DFT results

CdZn2SSe2 (space group Cm, No. 8) by r²SCAN+D3(BJ)-ATM (remark: doubtful: it includes the strain energy of another functional's geometry) → energy of formation -0.8 eV per atom
AgCu2AsTe4 (space group I-42m, No. 121) by DFT (PBEsol) → lowest optical phonon at the zone centre (negative if imaginary) 37.15 cm⁻¹
ScCN2F (space group Cmcm, No. 63) by DFT (r2SCAN) → energy of formation -1.7 eV per atom
MgTiF6 (space group C2/m) by DFT (r2SCAN) → lattice constant a 9.220 Å, lattice constant b 5.437 Å, lattice constant c 5.320 Å, density 2.838 g/cm³, mean distance to the nearest neighbour 1.882 Å, β of the conventional cell 125.2 °
beta-RbSiH3 by DFT (r2SCAN) → lattice constant a 4.937 Å, lattice constant b 5.509 Å, lattice constant c 7.098 Å, density 2.122 g/cm³, mean distance to the nearest neighbour 1.817 Å, β of the conventional cell 109.1 °
Ba4Pb3O10 (space group I4/mmm, No. 139) by DFT (r2SCAN) → density of states within about 0.4 eV of the Fermi level 0.357 states/eV per atom
ordered Si0.75Ge0.25 (space group Fm-3m, No. 225) by DFT (r2SCAN) → energy of formation 0.8 eV per atom
ordered In0.8Ga0.2P0.4Sb0.6 (space group R3m, No. 160), (0001) in-plane biaxial strain of +1% by SevenNet-l3i5+D3(BJ) (machine-learned potential) → energy relative to the unstrained cell 1.497 meV/atom, mean in-plane stress, positive in tension 0.794 GPa
CsNaMgO2 (space group C2/c, No. 15) by MACE-MPA-0 (machine-learned potential) → shear modulus (Hill average) 20.93 GPa, Young's modulus (Hill average) 54.14 GPa, highest zone-centre vibration of the computed cell 496.4 cm⁻¹, Poisson's ratio (Hill average) 0.293, longitudinal speed of sound in a polycrystal 4.211 km/s, transverse speed of sound in a polycrystal 2.279 km/s
NdCuP2 (space group I-4m2, No. 119) by PET-OMat-S (machine-learned potential) → volume 19 Å³ per atom
ordered Ta0.5Nb0.5W5 (space group P-1, No. 2) by DFT (r2SCAN) → energy of formation -0.1 eV per atom
2H-BaNiO3 (space group P63/mmc), +2% biaxial strain in the (0001) plane by PET-OMAD-S (machine-learned potential) → energy relative to the unstrained cell 6.697 meV/atom, mean in-plane stress, positive in tension 3.943 GPa
MgCd2SeSTe (space group Cm) by DFT (PBEsol) → energy of formation -0.7 eV per atom
ordered ZnSi0.75Ge0.25N2 (space group P1, No. 1), at p = 1.5 GPa by DFT (PBEsol) → computed band gap 3.1 eV
Na3LiH4Te4 (space group P1) by hybrid DFT (HSE06) → computed smallest direct gap 3.341 eV
B3P2Sb (space group P3m1, No. 156) by DFT-LDA → volume 13 Å³ per atom
ZrNbGaC (space group P-6m2, No. 187) by DFT (r2SCAN) → energy of formation -0.8 eV per atom
RhSn2 (space group I4/mcm, No. 140), (110) in-plane biaxial strain of +3% by DFT-LDA → density of states within about 0.2 eV of the Fermi level 0.419 states/eV per atom, energy relative to the unstrained cell 21.68 meV/atom, mean in-plane stress, positive in tension 5.936 GPa
ordered In0.5Ga0.5N (space group Cm, No. 8) by DFT (PBEsol) → bulk modulus 156 GPa
SnGeSiO6 (space group P312, No. 149), -4.5% biaxial (0001) strain at constant perpendicular cell length by rigid-ion Morse (force field) → lowest optical phonon at the zone centre (negative if imaginary) 239.1 cm⁻¹
Ca2LaBiO6 (space group R-3, No. 148) by DFT (PBEsol) (remark: without LO-TO splitting) → top optical phonon 604 cm⁻¹
LaSBr (space group Pmmn, No. 59), in the unit cell of DySBr by r²SCAN-L → computed band gap 2.5 eV
LaFeGe (space group I41md) by r²SCAN+rVV10 (remark: not the ground state) → net moment 0.9 μB per atom
BaLaPd2Ga2 (space group P-3m1, No. 164) by PBEsol+DMFT → computed band gap 0.0 eV